Calculated properties

1. surface-fluorinated bixbyite In2O3(111) (3.4 F_br/nm²), surface In atom (bonded to 5 O, and to O of the adsorbate; 1.6 Å below the adsorbate-free surface's top heavy atom) beside reacted acetylacetone (enol) (split into C5H7O2 (on In) and H (on O)), adsorbed at a surface density of 0.56 × 10¹⁴ per cm²: PBEsol ΔSCF on r2SCAN+rVV10 geometries (remark: its lab check passed, but had no case like this; its calibration, in a metal, may not carry over; other products may be lower) binding energy E_b of the indium 3d5/2 level with respect to the vacuum level of the surface without adsorbates (calibrated to one measured line) 449.89 eV
2. amorphous indium gallium zinc oxide with an atomic ratio of In:Ga:Zn = 1:3:2, O atom (bonded to 2 In and 1 Ga; 2.63 Å from the defect) at an O vacancy (charge +2; the missing O was bonded to 2 Ga; nearest metals Ga at 1.6 Å, Ga at 2.7 Å, Zn at 2.8 Å, Ga at 3.1 Å and In at 3.5 Å): HSE06 on r2SCAN geometries (remark: such values missed their lab check; a learned potential made the glass; includes a lasting rearrangement of the glass) C_Q(¹⁷O) 5.66 MHz